Zr5GeSb3 (space group P63/mcm, No. 193) was studied in r²SCAN, where its temperature coefficient of resistivity at 300 K equals 0.36 % per K, its ρ(77 K) equals 9.0 uOhm cm, its 8 nm wire resistivity at 300 K along the best of three axes equals 60 uOhm cm, its current-weighted average electron MFP ⟨ℓ⟩ at 300 K equals 4.9 nm, its Drude momentum relaxation time at 300 K equals 11 fs and its κe (Wiedemann–Franz, 300 K) equals 13 W m⁻¹ K⁻¹.

Hf4GaGe (space group I422, No. 97) was studied in r²SCAN, where its temperature coefficient of resistivity at 300 K equals 0.35 % per K, its ρ(77 K) equals 5.5 uOhm cm, its 8 nm wire resistivity at 300 K along the best of three axes equals 28 uOhm cm, its current-weighted average electron MFP ⟨ℓ⟩ at 300 K equals 5.5 nm, its Drude momentum relaxation time at 300 K equals 12 fs and its κe (Wiedemann–Franz, 300 K) equals 23 W m⁻¹ K⁻¹.

Within r²SCAN, TiTaC2 (space group R-3m) is found to have a temperature coefficient of resistivity at 300 K of 0.46 % per K, a ρ(77 K) of 1.4 uOhm cm, a 8 nm wire resistivity at 300 K along the best of three axes of 29 uOhm cm, a current-weighted average electron MFP ⟨ℓ⟩ at 300 K of 6.4 nm, a Drude momentum relaxation time at 300 K of 7.9 fs and a κe (Wiedemann–Franz, 300 K) of 48 W m⁻¹ K⁻¹.

CaAu (space group Cmcm, No. 63) was studied in PBEsol+SOC, where its temperature coefficient of resistivity at 300 K equals 0.35 % per K, its ρ(77 K) equals 3.6 uOhm cm, its 8 nm wire resistivity at 300 K along the best of three axes equals 20 uOhm cm, its current-weighted average electron MFP ⟨ℓ⟩ at 300 K equals 9.4 nm, its Drude momentum relaxation time at 300 K equals 13 fs and its κe (Wiedemann–Franz, 300 K) equals 41 W m⁻¹ K⁻¹.

Within r²SCAN, La2InGe2 (space group P4/mbm, No. 127) is found to have a temperature coefficient of resistivity at 300 K of 0.35 % per K, a ρ(77 K) of 13 uOhm cm, a 8 nm wire resistivity at 300 K along the best of three axes of 49 uOhm cm, a current-weighted average electron MFP ⟨ℓ⟩ at 300 K of 4.1 nm, a Drude momentum relaxation time at 300 K of 7.7 fs and a κe (Wiedemann–Franz, 300 K) of 12 W m⁻¹ K⁻¹.

SmAuSb2 (space group P4/nmm, No. 129) was studied in r²SCAN, where its temperature coefficient of resistivity at 300 K equals 0.35 % per K, its ρ(77 K) equals 5.6 uOhm cm, its 8 nm wire resistivity at 300 K along the best of three axes equals 44 uOhm cm, its current-weighted average electron MFP ⟨ℓ⟩ at 300 K equals 7.6 nm, its Drude momentum relaxation time at 300 K equals 7.3 fs and its κe (Wiedemann–Franz, 300 K) equals 26 W m⁻¹ K⁻¹.

Ti2InN (space group P63/mmc, No. 194) was studied in r²SCAN, where its temperature coefficient of resistivity at 300 K equals 0.42 % per K, its ρ(77 K) equals 2.9 uOhm cm, its 8 nm wire resistivity at 300 K along the best of three axes equals 54 uOhm cm, its current-weighted average electron MFP ⟨ℓ⟩ at 300 K equals 6.7 nm, its Drude momentum relaxation time at 300 K equals 13 fs and its κe (Wiedemann–Franz, 300 K) equals 22 W m⁻¹ K⁻¹.

MgRh4Ga3 (space group R-3m, No. 166) was studied in r²SCAN, where its temperature coefficient of resistivity at 300 K equals 0.37 % per K, its ρ(77 K) equals 0.64 uOhm cm, its 8 nm wire resistivity at 300 K along the best of three axes equals 25 uOhm cm, its current-weighted average electron MFP ⟨ℓ⟩ at 300 K equals 53 nm, its Drude momentum relaxation time at 300 K equals 51 fs and its κe (Wiedemann–Franz, 300 K) equals 170 W m⁻¹ K⁻¹.

LaNi2Si (space group R-3m, No. 166) was studied in r²SCAN, where its temperature coefficient of resistivity at 300 K equals 0.36 % per K, its ρ(77 K) equals 2.7 uOhm cm, its 8 nm wire resistivity at 300 K along the best of three axes equals 21 uOhm cm, its current-weighted average electron MFP ⟨ℓ⟩ at 300 K equals 7.6 nm, its Drude momentum relaxation time at 300 K equals 12 fs and its κe (Wiedemann–Franz, 300 K) equals 45 W m⁻¹ K⁻¹.

Within PBEsol+SOC, L12-ordered CuAu3 is found to have a temperature coefficient of resistivity at 300 K of 0.34 % per K, a ρ(77 K) of 1.3 uOhm cm, a 8 nm wire resistivity at 300 K along the best of three axes of 22 uOhm cm, a current-weighted average electron MFP ⟨ℓ⟩ at 300 K of 23 nm, a Drude momentum relaxation time at 300 K of 20 fs and a κe (Wiedemann–Franz, 300 K) of 120 W m⁻¹ K⁻¹.

beta-WB was studied in r²SCAN, where its temperature coefficient of resistivity at 300 K equals 0.40 % per K, its ρ(77 K) equals 1.7 uOhm cm, its 8 nm wire resistivity at 300 K along the best of three axes equals 19 uOhm cm, its current-weighted average electron MFP ⟨ℓ⟩ at 300 K equals 6.2 nm, its Drude momentum relaxation time at 300 K equals 6.8 fs and its κe (Wiedemann–Franz, 300 K) equals 56 W m⁻¹ K⁻¹.

Within r²SCAN, BaZnSn (space group P63/mmc, No. 194) is found to have a temperature coefficient of resistivity at 300 K of 0.35 % per K, a ρ(77 K) of 15 uOhm cm, a 8 nm wire resistivity at 300 K along the best of three axes of 130 uOhm cm, a current-weighted average electron MFP ⟨ℓ⟩ at 300 K of 14 nm, a Drude momentum relaxation time at 300 K of 27 fs and a κe (Wiedemann–Franz, 300 K) of 9.7 W m⁻¹ K⁻¹.